DFT results

At the GGA-PBEsol level, neutral Li_Ge (4-fold site) in lithium strontium germanide LiSr₂Ge₃ (space group Pnnm) (48-atom cell) shows an average outward movement of the atoms coordinating the defect site of 0.084 angstrom and a largest displacement magnitude among host-lattice atoms of 0.192 angstrom.

At the GGA-PBEsol level, neutral Fe_Mn in intermetallic MnPtFe₆ (space group P4/mmm) (32-atom cell) (remark: doubtful) shows an average outward movement of the atoms coordinating the defect site of -0.005 angstrom and a largest displacement magnitude among host-lattice atoms of 0.016 angstrom.

At the GGA-PBEsol level, neutral V_F in tetragonal LaOF (space group P4/nmm) (24-atom cell) shows an average outward movement of the atoms coordinating the defect site of -0.006 angstrom and a largest displacement magnitude among host-lattice atoms of 0.036 angstrom.

At the r²SCAN level, neutral V_N (site 2 of 2) in beta-Si₃N₄ (space group P6₃/m) (42-atom cell) shows an average outward movement of the atoms coordinating the defect site of -0.078 angstrom and a largest displacement magnitude among host-lattice atoms of 0.078 angstrom.

At the GGA-PBEsol level, neutral V_As in In₂AsP (space group P4̄m2) (32-atom cell) shows an average outward movement of the atoms coordinating the defect site of -0.342 angstrom and a largest displacement magnitude among host-lattice atoms of 0.464 angstrom.

According to GGA-PBEsol, neutral V_Cl in lithium chloride LiCl (space group R3̄m) (under +1% of biaxial strain in the (111) plane, 32-atom cell) has an average outward movement of the atoms coordinating the defect site of -0.018 angstrom and a largest displacement magnitude among host-lattice atoms of 0.018 angstrom.

At the GGA-PBE level, a neutral Ga vacancy in AlGa2As3 (space group I-4m2) (54-atom cell) shows an average outward movement of the atoms coordinating the defect site of -0.162 angstrom and a largest displacement magnitude among host-lattice atoms of 0.172 angstrom.

According to r2SCAN+D3(BJ), neutral V_In (next to 1 In and 3 Se) in In₃GaSe₃S (space group P3m1) (32-atom cell) has an average outward movement of the atoms coordinating the defect site of 0.058 angstrom and a largest displacement magnitude among host-lattice atoms of 1.290 angstrom.

At the r²SCAN level, a neutral Te-on-Se antisite in Zn3SeTe2 (space group P3m1) (24-atom cell) shows an average outward movement of the atoms coordinating the defect site of 0.117 angstrom and a largest displacement magnitude among host-lattice atoms of 0.160 angstrom.

At the r²SCAN level, neutral Ga_Al in Al₂InGa₃N₃P₃ (space group P31m) (36-atom cell) shows an average outward movement of the atoms coordinating the defect site of 0.059 angstrom and a largest displacement magnitude among host-lattice atoms of 0.062 angstrom.

According to GGA-PBEsol, neutral W_Ru (site 1 of 2) in intermetallic WMoRu₆ (space group P6̄m2) (24-atom cell) has an average outward movement of the atoms coordinating the defect site of 0.019 angstrom and a largest displacement magnitude among host-lattice atoms of 0.100 angstrom.

At the GGA-PBEsol level, neutral Se_Pd in PtPdTe₂Se₂ (space group Pm) (24-atom cell) shows an average outward movement of the atoms coordinating the defect site of 0.172 angstrom and a largest displacement magnitude among host-lattice atoms of 0.285 angstrom.

According to GGA-PBE, neutral V_N in molybdenum nitride MoN (space group P6₃/mmc) (32-atom cell) has an average outward movement of the atoms coordinating the defect site of -0.001 angstrom and a largest displacement magnitude among host-lattice atoms of 0.063 angstrom.

According to GGA-PBEsol, neutral Ga_Al (next to 1 As and 3 P) in GaAl₂PAs₂ (space group P3m1) (24-atom cell) has an average outward movement of the atoms coordinating the defect site of -0.001 angstrom and a largest displacement magnitude among host-lattice atoms of 0.007 angstrom.

According to LDA, a neutral Al vacancy (site 1 of 3) in YAl3O6 (space group R3) (40-atom cell) has an average outward movement of the atoms coordinating the defect site of 0.162 angstrom and a largest displacement magnitude among host-lattice atoms of 0.649 angstrom.

At the GGA-PBEsol level, a neutral Nb vacancy in TiTaNbC3 (space group P3m1) (24-atom cell) shows an average outward movement of the atoms coordinating the defect site of 0.034 angstrom and a largest displacement magnitude among host-lattice atoms of 0.064 angstrom.

According to r²SCAN, a neutral Sc vacancy (5-fold site) in Sc4Y2O9 (space group R3) (60-atom cell) has an average outward movement of the atoms coordinating the defect site of 0.351 angstrom and a largest displacement magnitude among host-lattice atoms of 1.359 angstrom.

At the GGA-PBEsol level, neutral V_Al in Ga₂AlPAs₂ (space group P3m1) (24-atom cell) shows an average outward movement of the atoms coordinating the defect site of -0.223 angstrom and a largest displacement magnitude among host-lattice atoms of 0.238 angstrom.

At the GGA-PBEsol level, neutral V_Ga (site 2 of 2) in indium gallium aluminum nitride InGa₂Al₂N₅ (space group R3m) (30-atom cell) shows an average outward movement of the atoms coordinating the defect site of 0.229 angstrom and a largest displacement magnitude among host-lattice atoms of 0.245 angstrom.

At the GGA-PBE level, a neutral Nb-on-Ta antisite in TaNb2C3 (space group P-3m1) (24-atom cell) shows an average outward movement of the atoms coordinating the defect site of 0.010 angstrom and a largest displacement magnitude among host-lattice atoms of 0.012 angstrom.

At the PBE+D3(BJ) level, neutral Te_Se (site 1 of 6) in Sb₄Se₃Te₃ (space group Pm) (40-atom cell) (remark: doubtful: the result may have an error that comes from the set-up or the analysis) shows an average outward movement of the atoms coordinating the defect site of 0.019 angstrom.

According to GGA-PBEsol, a neutral Al vacancy in Al2SiO5 (space group Cmcm) (48-atom cell) has an average outward movement of the atoms coordinating the defect site of 0.151 angstrom and a largest displacement magnitude among host-lattice atoms of 0.239 angstrom.

At the GGA-PBEsol level, neutral antisite As on the Br sublattice in As1 Br2 K1 Sn2 (space group P-6m2, No. 187) (periodic cell with 24 atoms) shows an average outward movement of the atoms coordinating the defect site of -0.141 angstrom and a largest displacement magnitude among host-lattice atoms of 0.271 angstrom.

At the r²SCAN level, a neutral Si vacancy in Pd2Si (space group Pnma) (24-atom cell) shows an average outward movement of the atoms coordinating the defect site of 0.011 angstrom and a largest displacement magnitude among host-lattice atoms of 0.227 angstrom.

According to PBE+D3(BJ), neutral V_Zr in HfZrSe₂Te₂ (space group P2/m) (24-atom cell) has an average outward movement of the atoms coordinating the defect site of -0.152 angstrom and a largest displacement magnitude among host-lattice atoms of 0.367 angstrom.

According to GGA-PBE, neutral V_N (site 7 of 8) in indium gallium aluminum nitride In₂GaAl₅N₈ (space group P3m1) (48-atom cell) has an average outward movement of the atoms coordinating the defect site of 0.025 angstrom and a largest displacement magnitude among host-lattice atoms of 0.082 angstrom.

At the GGA-PBEsol level, neutral Au_Ag (next to 12 Ag) in intermetallic AuAg₃ (space group P6̄m2) (36-atom cell) shows an average outward movement of the atoms coordinating the defect site of 0.003 angstrom and a largest displacement magnitude among host-lattice atoms of 0.004 angstrom.

According to r²SCAN, neutral As_In (site 1 of 2) in indium gallium aluminum arsenide In₂GaAlAs₄ (space group R3m) (32-atom cell) has an average outward movement of the atoms coordinating the defect site of -0.003 angstrom and a largest displacement magnitude among host-lattice atoms of 0.037 angstrom.

According to GGA-PBE, neutral V_N (next to 1 Hf and 5 Ti) in hafnium titanium nitride HfTi₄N₅ (space group I4/m) (30-atom cell) has an average outward movement of the atoms coordinating the defect site of 0.083 angstrom and a largest displacement magnitude among host-lattice atoms of 0.117 angstrom.

At the GGA-PBE level, a neutral O vacancy (next to 2 Cd and 4 Mg) in Mg2Cd3O5 (space group C2/m) (30-atom cell) shows an average outward movement of the atoms coordinating the defect site of -0.089 angstrom and a largest displacement magnitude among host-lattice atoms of 0.716 angstrom.

At the GGA-PBE level, neutral V_In (site 1 of 2) in indium gallium aluminum phosphide In₂Ga₃AlP₆ (space group P1) (24-atom cell) shows an average outward movement of the atoms coordinating the defect site of -0.091 angstrom and a largest displacement magnitude among host-lattice atoms of 0.171 angstrom.

At the GGA-PBE level, neutral V_P in gallium aluminum phosphide GaAlP₂ (space group P4̄m2) (32-atom cell) shows an average outward movement of the atoms coordinating the defect site of -0.186 angstrom and a largest displacement magnitude among host-lattice atoms of 0.255 angstrom.